DFT results

## Hf₂PdCu₃ (P4mm)
r²SCAN results
modulus of elasticity in shear: 57.7 GPa
Young modulus: 154 GPa
Poisson's ratio σ: 0.33
density: 11.7 g/cm³
incompressibility K: 155 GPa
elastic anisotropy (universal index): 1.8

## La₂ZnN₂ (I4/mmm)
r²SCAN results
modulus of elasticity in shear: 63.1 GPa
Young modulus: 158 GPa
Poisson's ratio σ: 0.25
density: 6.83 g/cm³
incompressibility K: 106 GPa
elastic anisotropy (universal index): 0.14

## LaYMn₄Si₄ (P4/mmm)
r²SCAN results
modulus of elasticity in shear: 68.6 GPa
Young modulus: 164 GPa
Poisson's ratio σ: 0.19
density: 5.26 g/cm³
incompressibility K: 88.6 GPa
elastic anisotropy (universal index): 0.05

## Ni₂NbIn (Fm3̄m)
r²SCAN results
modulus of elasticity in shear: 57.9 GPa
Young modulus: 157 GPa
Poisson's ratio σ: 0.36
density: 9.33 g/cm³
incompressibility K: 183 GPa
elastic anisotropy (universal index): 1.3

## CuMn₂V₃(PO₄)₆ (P1)
r2SCAN+U results
modulus of elasticity in shear: 46.3 GPa
Young modulus: 124 GPa
Poisson's ratio σ: 0.34
density: 3.42 g/cm³
incompressibility K: 130 GPa
elastic anisotropy (universal index): 1.1

## Y₂Pt₈As (Amm2)
r²SCAN results
modulus of elasticity in shear: 53.5 GPa
Young modulus: 145 GPa
Poisson's ratio σ: 0.36
density: 14.9 g/cm³
incompressibility K: 166 GPa
elastic anisotropy (universal index): 0.36

## Mg3Rh3Zn2B (P-62m)
r²SCAN results
modulus of elasticity in shear: 67.1 GPa
Young modulus: 172 GPa
Poisson's ratio σ: 0.28
density: 7.06 g/cm³
incompressibility K: 132 GPa
elastic anisotropy (universal index): 0.18

## perovskite KNiF₃
r2SCAN+U results
modulus of elasticity in shear: 46.1 GPa
Young modulus: 117 GPa
Poisson's ratio σ: 0.27
density: 3.97 g/cm³
incompressibility K: 86.0 GPa
elastic anisotropy (universal index): 0.23
lab value: shear modulus 45.6 GPa (perovskite, 298 K, Hill average of measured single-crystal constants, ultrasonic pulse), Poisson's ratio 0.273 (perovskite, 298 K, Hill average of measured single-crystal constants, ultrasonic pulse), density 3.986 g/cm³ (cubic perovskite, 298 K, X-ray density), bulk modulus 85.07 GPa (perovskite, 298 K, adiabatic, ultrasonic pulse)

## ordered LaIn₀.₅Ga₂Al₁.₅ (P4̄m2)
r²SCAN results
modulus of elasticity in shear: 25.4 GPa
Young modulus: 67.9 GPa
Poisson's ratio σ: 0.34
density: 5.81 g/cm³
incompressibility K: 67.8 GPa
elastic anisotropy (universal index): 1.6

## Zn3Ta14S24 (P1)
r²SCAN results
modulus of elasticity in shear: 58.1 GPa
Young modulus: 147 GPa
Poisson's ratio σ: 0.26
density: 7.79 g/cm³
incompressibility K: 103 GPa
elastic anisotropy (universal index): 0.67

## Ca₂Ni₃RuP₄ (P4̄m2)
r²SCAN results
modulus of elasticity in shear: 58.8 GPa
Young modulus: 153 GPa
Poisson's ratio σ: 0.30
density: 5.46 g/cm³
incompressibility K: 128 GPa
elastic anisotropy (universal index): 0.19

## CaVP4O12 (C2/c)
r2SCAN+U results
modulus of elasticity in shear: 30.2 GPa
Young modulus: 76.0 GPa
Poisson's ratio σ: 0.26
density: 2.85 g/cm³
incompressibility K: 50.2 GPa
elastic anisotropy (universal index): 2.0